Computed values

P63/mmc Zr2InN(0001) on Imma Zn2SnO4(010) [spinel (110)] was studied in r²SCAN+rVV10 with HSE06 band edges (remark: this method failed a lab check: a barrier's change between two metals on one substrate), where its ΦBn equals -0.15 eV and its ΦBp equals 2.97 eV.
Within r²SCAN, ZrNi3 on SiGe(001) is found to have an interfacial energy per unit area (γ_int) of 0.33 J/m².
P63/mmc Pt2Si3(10-10) on Fm-3m MgS(100) was studied in r²SCAN+rVV10, where its shortest interfacial contact distance equals 2.24 Å and its interface dipole equals 1.23 eV.
Pnma YScO3(001) on P-3m1 Ho2O2Se(01-11) was studied in r²SCAN+rVV10, where its work per unit area to separate the interface into two free surfaces equals 1.01 J/m², its shortest interfacial contact distance equals 2.25 Å and its interface dipole equals -0.58 eV.
As measured, Pd on TiO2 has a Schottky barrier for electrons of 0.67 eV (initial value in air, before hydrogen exposure). Pd(111) on TiO2(101) (rutile structure) was studied in r²SCAN+rVV10 with HSE06 band edges, where its ΦBn equals 0.82 eV.
Within r²SCAN+rVV10, a SrHg (100) [Pm-3m]/Cu2MgSiSe4 (010) [Pmn21] junction is found to have a shortest interfacial contact distance of 2.85 Å and an interface dipole of -1.27 eV.
Within r²SCAN with HSE06 band edges, a La3In/CdS (0001) stack (remark: this method failed its lab check) is found to have a ΦBn of -0.42 eV and a ΦBp of 2.59 eV.
P63/mmc MoSe2(0001) on Cmc21 BaMgF4(010) was studied in r²SCAN+rVV10 with HSE06 band edges, where its Ev(MoSe2) - Ev(BaMgF4) equals 4.90 eV and its Ec(MoSe2) - Ec(BaMgF4) equals -3.17 eV.